Gd₂Co₂Al [Immm, orthorhombic] / r2SCAN meta-GGA / maximum magnetic moment on an individual atom: 7.27 Bohr magnetons / magnetization: 1.58 T / modulus of the electron spin polarization P(EF): 31 %
Mn3Ga2O8 [C2/m] / r2SCAN+U / maximum magnetic moment on an individual atom: 3.29 Bohr magnetons / magnetization: 0.00 T / magnetic energy difference ΔE = E_other − EFM (lowest-energy other order): -17 meV per magnetic atom
Tb₅Tl₃ [I4/mcm, tetragonal] / r2SCAN meta-GGA (remark: 4f moments left out) / maximum magnetic moment on an individual atom: 0.12 Bohr magnetons / magnetization: 0.06 T / modulus of the electron spin polarization P(EF): 56 % / magnetic energy difference ΔE = E_other − EFM (lowest-energy other order): 7 meV per magnetic atom
VAu₅ [C2/m, monoclinic] / r2SCAN meta-GGA / maximum magnetic moment on an individual atom: 2.48 Bohr magnetons / magnetization: 0.00 T / modulus of the electron spin polarization P(EF): 0.00 % / magnetic energy difference ΔE = E_other − EFM (lowest-energy other order): -56 meV per magnetic atom
Ti₅CoSb₂ [I4/mcm, tetragonal] / r2SCAN meta-GGA / maximum magnetic moment on an individual atom: 0.88 Bohr magnetons / magnetization: 0.23 T / modulus of the electron spin polarization P(EF): 1 % / magnetic energy difference ΔE = E_other − EFM (lowest-energy other order): 5 meV per magnetic atom
Fe₂Si [P3̄m1, trigonal] / r2SCAN meta-GGA / maximum magnetic moment on an individual atom: 2.83 Bohr magnetons / magnetization: 0.00 T / modulus of the electron spin polarization P(EF): 0.00 % / magnetic energy difference ΔE = E_other − EFM (lowest-energy other order): -27 meV per magnetic atom
Nb₈Fe [R3̄, rhombohedral] / r2SCAN+rVV10 / maximum magnetic moment on an individual atom: 2.18 Bohr magnetons / magnetization: 0.00 T / modulus of the electron spin polarization P(EF): 0.00 % / magnetic energy difference ΔE = E_other − EFM (lowest-energy other order): -53 meV per magnetic atom
Ba₃Lu₂O₇ [I4/mmm, tetragonal] / r2SCAN meta-GGA (remark: the magnetic order is undecided) / maximum magnetic moment on an individual atom: 0.30 Bohr magnetons / magnetization: 0.12 T / modulus of the electron spin polarization P(EF): 90 % / magnetic energy difference ΔE = E_other − EFM (lowest-energy other order): 3 meV per magnetic atom
Ni₆ZnSn [P6̄m2, hexagonal] / r2SCAN meta-GGA (remark: the magnetic order is undecided) / maximum magnetic moment on an individual atom: 0.42 Bohr magnetons / magnetization: 0.00 T / modulus of the electron spin polarization P(EF): 0.00 % / magnetic energy difference ΔE = E_other − EFM (lowest-energy other order): -3 meV per magnetic atom
DyFe₂SiC [Cmcm, orthorhombic] / r2SCAN meta-GGA (remark: 4f moments left out) / maximum magnetic moment on an individual atom: 1.83 Bohr magnetons / magnetization: 0.00 T / modulus of the electron spin polarization P(EF): 0.00 % / magnetic energy difference ΔE = E_other − EFM (lowest-energy other order): -115 meV per magnetic atom
Rb₄CuSi₂O₇ [P1̄, triclinic] / r2SCAN+U / maximum magnetic moment on an individual atom: 0.63 Bohr magnetons / magnetization: 0.00 T / magnetic energy difference ΔE = E_other − EFM (lowest-energy other order): -1 meV per magnetic atom
NaFe₂Si₂ [I4/mmm, tetragonal] / r2SCAN meta-GGA / maximum magnetic moment on an individual atom: 1.95 Bohr magnetons / magnetization: 0.53 T / modulus of the electron spin polarization P(EF): 18 % / magnetic energy difference ΔE = E_other − EFM (lowest-energy other order): 7 meV per magnetic atom